Simulation summary

Task: estimate the r2SCAN meta-GGA result for Ag on Si's site at the Lomer edge dislocation in Si (space group Fd-3m) (Burgers vector 1/2⟨110⟩, line along ⟨110⟩, glide plane (001), core structure: 5/7 ring, one defect per 15.4 Å of line) (remark: this method missed its lab check; may be much too strong, as the cell's other dislocations add to the shear; the crystal between the cell's cores is strongly sheared).
Answer: defect–dislocation interaction energy, attraction counted as positive, Fermi energy 0.21 eV above the valence band edge 1.16 eV and defect–dislocation interaction energy, attraction counted as positive, Fermi energy 0.54 eV above the valence band edge 1.49 eV

Task: estimate the DFT (PBEsol) result for the band of the rock of CH3 bonded to C (mixed with the rock of CH2 bonded to C and N; the highest in wavenumber of 3 such; one mode per cell) at the reacting site after the step O-H* + SiMe3(NEt2) → O-SiMe2(NEt2)* + CH4 on SiO$_{2}$(101) (α-cristobalite, 4.9 single silanols/nm²) (1.6 nm² cell) (remark: not checked against measurements; the product may have lower forms; rough, from few k-points).
Answer: IR intensity per cell summed over both in-plane directions 50 km/mol

Task: estimate the r2SCAN meta-GGA result for an O atom (bonded to 1 In and 2 Ga; 3.54 Å from the defect) at an O vacancy with one H 4.3 Å away (charge -1; as H on metal; the missing O was bonded to 1 In and 2 Ga; the metals nearest to the vacant site are Ga at 1.6 Å, Ga at 1.7 Å, In at 1.8 Å, Ga at 2.7 Å and Ga at 4.2 Å) in amorphous In-Ga oxide (In:Ga = 1:1) (remark: such values missed their lab check; a learned potential made the glass; metals trap two of the electrons, and in HSE06 such forms are almost never as stable as charge +1).
Answer: C_Q (e²qQ/h) of ¹⁷O 5.69 MHz and electric-field-gradient (EFG) asymmetry η 0.28

Q: What does DD-RSH-CAM give for substitutional Ag on the Ge site (Ag$_{Ge}$) in alpha-quartz GeO$_{2}$ (space group P3$_{1}$21) (remark: not converged with the cell's size; less sure for a partly filled d or f shell; the carriers may be the host's own; a charge may not be stable; the host's gap may be too wide)?
A: The (+4/+3) CTL above the VBM is 1.60 eV and the (+4/+3) CTL below the CBM is 6.78 eV.

Q: What does r2SCAN meta-GGA give for Ni substituting for Si at the Σ5 (310)[001] symmetric tilt grain boundary in fluorite CoSi2 (substituting for Si 1.1 Å from the boundary plane, one solute atom per 0.89 nm²) (remark: not checked against measurements)?
A: The segregation energy E$_{seg}$ (zero: solute substituting in bulk CoSi$_{2}$, negative: bound) is -0.58 eV.

Task: estimate the r²SCAN+rVV10 result for an N atom (in C2H8NOTi; bonded to H, 2 C and Ti; donating an H bond to O) of the adsorbed product of the step (O)2Ti(NMe2)2* + H2O → (O)2Ti(NMe2)(OH)* + HNMe2 (earlier: Ti(NMe2)4 binds at O-H and loses NMe2 as HNMe2, then the grafted group loses NMe2 as HNMe2 to another O-H) on hydroxylated anatase TiO$_{2}$(001) slab with 4.7 terminally bound OH per nm² of surface (coverage 0.78 per nm²) (remark: the real surface's full reconstruction is left out; one NMe2 had taken a further hydrogen beforehand, which the equation doesn't show; the product may have lower forms).
Answer: bond distance R(N–H) 1.05 Å, bond distance R(N–C) 1.48 Å, bond distance R(N–Ti) 2.09 Å, hydrogen-bond distance from the donated H to the O acceptor 1.73 Å and Δz above the uppermost heavy atom of the adsorbate-free surface 1.8 Å

Q: What does r²SCAN ΔSCF on HSE06 geometries give for a Zr atom (bonded to 6 O at 2.04 to 2.31 Å; 2.5 Å from the defect's centre; 4.1 Å into the amorphous ZrO2 from the interface) at an O vacancy (charge +2; 5.6 Å into the amorphous ZrO2 from the interface) in a stack of amorphous ZrO$_{2}$ on an amorphous Al$_{2}$O$_{3}$ substrate (remark: atoms' shifts narrowly missed their lab check; one small model of the interface; includes a wider rearrangement of the stack)?
A: The ΔE$_{B}$(Zr 3d) referenced to the average line position inside the a-ZrO$_{2}$ layer without the defect is 0.50 eV.

Task: estimate the HISS result for Rh on Ga's site in β-Ga2O3 (space group C2/m) (on the Ga site with 6 O neighbours at a mean 2.00 Å, net spin 2 μB at charge +2 and 1 μB at charge +1) (remark: the host also self-traps holes; such values missed their lab check).
Answer: vertical absorption energy for exciting a valence band electron to the defect at charge +2 1.34 eV

Task: estimate the HSE06 hybrid DFT result for an added N atom (bonded to 4 Zn at 1.88 to 1.93 Å; 2.1 Å into the amorphous InGaZn4O7 from the interface) at an O vacancy with added N (charge -1; 2.1 Å into the amorphous InGaZn4O7 from the interface) in a stack of amorphous Al$_{2}$O$_{3}$ on an amorphous InGaZn$_{4}$O$_{7}$ substrate (remark: one small model of the interface).
Answer: IAO partial charge on N in the ground state -1.84 e

Q: What does RPBE on r²SCAN geometries give for Fe migration by the interstitial mechanism in NbSi2 (space group P6222)?
A: The Fe magnetic moment in the lowest-energy configuration is 0.26 μ_B.

Task: estimate the ωB97M-V//r²SCAN+rVV10 result for the reaction Ga* + F* + HCOOH(g) → Ga(HCOO)* + HF(g) at a top Ga atom (originally bonded to 5 F) on a-GaF$_{3}$ (1.39 nm² cell) (remark: not checked against measurements; one site of one small amorphous model).
Answer: ΔE$_{rxn}$ for the ligand-uptake step -0.44 eV

Task: estimate the harmonic transition-state theory on rev-vdW-DF2 result for the reaction hfac* → CF2C(O)CHC(CF3)O* + F* on Al/Cu-terminated η2-CuAl(001) (axes b < c < a) (hfac: hexafluoroacetylacetonate) (remark: this method missed its lab check on barriers).
Answer: log10 of the forward rate coefficient in s⁻¹ at 200 °C 12.6, log10 of the forward rate coefficient in s⁻¹ at 300 °C 12.6, log10 of the forward rate coefficient in s⁻¹ at 400 °C 12.6 and base-10 logarithm of the per-site reverse rate constant in s⁻¹ at 300 °C and unit coverages -4.8

Q: What does LAK on r²SCAN geometries give for an In atom (neighbours O at 2.09, 2.10, 2.12, 2.17 and 2.25 Å; nearest metal Ga at 3.03 Å; 2.55 Å from the defect) at an O vacancy (charge +2; the missing O was bonded to 3 In; nearest metals In at 2.3 Å, In at 2.6 Å, Ga at 2.9 Å, In at 3.3 Å and Ga at 3.4 Å) in amorphous In-Ga oxide (In:Ga = 2:1) (remark: such values missed their lab check, which had only other elements; a learned potential made the glass)?
A: The ¹¹⁵In quadrupole coupling C_Q (eQV_zz/h) is 213 MHz and the electric-field-gradient (EFG) asymmetry η is 0.56.

Task: estimate the PBEsol (partly with r²SCAN force constants) + T-matrix and Boltzmann transport result for interstitial H in zinc-blende ZnSe (space group F-43m) (charge +1, no free-carrier scattering, 1e20 defects/cm³) (remark: the same calculation in r2SCAN missed its lab check on dopants that give free carriers; the defect's scattering is probably a little low; rough, as an atom is too loosely held to be harmonic).
Answer: lattice thermal conductivity κ$_{L}$ at room temperature with the defect modeled as a massless force-constant perturbation 9.88 W/(m K)

Q: What does r²SCAN+rVV10 give for a Cl atom (in AlCl2; bonded to Al) of the adsorbed product of the step O-H* + AlCl3 → O-AlCl2* + HCl on hydroxylated m-ZrO$_{2}$(001) at a bridging OH coverage of 7.5 nm⁻² (coverage 0.93 per nm²) (remark: the product may have lower forms)?
A: The bond distance R(Cl–Al) is 2.15 Å and the Δz above the uppermost heavy atom of the adsorbate-free surface is 2.7 Å.

Task: estimate the HSE06 hybrid DFT result for an O vacancy holding one H (charge 0; as H on metal; the missing O was bonded to 1 In and 2 Zn; nearest metals Zn at 1.8 Å, Zn at 1.9 Å, In at 2.5 Å, Zn at 2.8 Å and In at 3.0 Å) in a-InGaZnO (In:Ga:Zn = 1:1:4) (remark: not checked against measurements; a learned potential made the glass).
Answer: energy relative to the average of the states with one more and one fewer electron (positive means this form is never stable) 1.15 eV

Task: estimate the rev-vdW-DF2 result for an ordered monolayer of the phosphonic acid C12H27O3P (R-PO(OH)2 → RPO3H* + ½ H2, R = dodecyl) on pristine (111) facet of Ni (remark: this kind of calculation missed its lab check).
Answer: packing density with the lowest energy per molecule among 3.21, 3.85 and 4.81 4.81 molecules/nm²

Task: estimate the rev-vdW-DF2 result for the elementary step Al(CH$_{3}$)$_{2}$Cl* → Al(CH$_{3}$)Cl* + CH$_{3}$* over the Al/Co termination of CoAl(110) after deposition of 14.3 Al atoms per nm² (0.91 nm² cell) (remark: this method missed its lab check on clean surfaces' barriers).
Answer: transition-state energy relative to the gas-phase reactant -1.56 eV

Q: What does optB88-vdW//rev-vdW-DF2 give for the elementary step Si$_{2}$H$_{6}$* → SiH$_{3}$SiH$_{2}$* + H* on the Co/Si-terminated CoSi(100) surface precovered by 3.2 Me-amd nm⁻² (1.56 nm² cell, Me-amd: N,N'-dimethylacetamidinate) (remark: the same calculation in rev-vdW-DF2 missed its lab check on clean surfaces' barriers; the layer has a lower arrangement that the search missed; the clean surface's cell may differ in width)?
A: The TS energy shift, covered minus clean surface, gas-referenced is 1.15 eV.

Q: What does binary-encounter-Bethe (BEB) theory on G0W0 levels//ωB97X-D3(BJ) give for gaseous Zn(OEt)2 (name: diethoxozinc) (remark: not checked against measurements)?
A: The k$_{ion}$ (Maxwellian electrons, k$_{BT}$ = 2 eV) is 3.3e-16 m³/s, the k$_{ion}$ (Maxwellian electrons, k$_{BT}$ = 3 eV) is 2.9e-15 m³/s, the k$_{ion}$ (Maxwellian electrons, k$_{BT}$ = 5 eV) is 2e-14 m³/s and the k$_{ion}$ (Maxwellian electrons, k$_{BT}$ = 10 eV) is 1.1e-13 m³/s.

Task: estimate the ωB97M-V/C-PCM//B3LYP-D4 result for the aqueous cleavage of the Ge-Si bond of GeH2(OH)-SiH3 (a cluster model of SiGe) by HF2⁻ with NH4⁺ (3 further explicit waters, etchant at 1 mol/L, its parts already together, an alternative to the lowest path found, associative path) (remark: this method missed its lab check; rough, as a constrained structure stands in for a saddle; ωB97M-V's barriers for Ge and SiGe are far above those from measured etch rates).
Answer: ΔG‡ at 25 °C (maximum rise in G from the reactants or any prior minimum) 156.2 kJ mol⁻¹

Q: What does r2SCAN meta-GGA give for interstitial O near the interface of amorphous Al2O3 on amorphous SiO2 (2.0 Å into the amorphous Al2O3 from interface 1, bonded to 1 Al + 1 O at charge +1, bonded to 3 Al at charge -2) (remark: one site in one model; the glass itself may hold the carrier; includes a wider rearrangement of the stack; not converged with the cell's size; its depth differs with its charge; the same calculation in HSE06 missed its lab check)?
A: The 0/-2 CTL referenced to the VBM of amorphous Al$_{2}$O$_{3}$ is 0.64 eV.

Q: What does r²SCAN on r²SCAN+rVV10 geometries give for an F atom (in F3S, which has no bond to the surface; bonded to S; one of 3 alike) of reacted SF4 (split into F3S (with no bond to the surface) and F (on Hf)) on fluorinated monoclinic HfO$_{2}$($\bar{1}$11) surface (18.3 F/nm²) (coverage 0.76 per nm²) (remark: the surface is metastable, as it has a lower form; other products may be lower)?
A: The net Bader charge of the fluorine atom in the ground state is -0.65 e, the Bader charge on F in the core-hole state, including the charge of the hole is 0.05 e, the Bader electrons gained by the adsorbate upon core-hole creation (overestimates the charge transfer) is 0.20 and the range of initial-state F 1s core-level shifts among like atoms (max − min) is 0.39 eV.

Q: What does r2SCAN meta-GGA give for a S interstitial defect (S$_{i}$) in orthorhombic TiSi$_{2}$ (space group Cmcm) (most stable site, S next to 3 Si and 2 Ti, S taken from S2 gas) (remark: not checked against measurements)?
A: The E$_{sol}$ (no ZPE) is 4.29 eV and the zero-point-corrected energy of solution ΔE$_{sol}$ is 4.35 eV.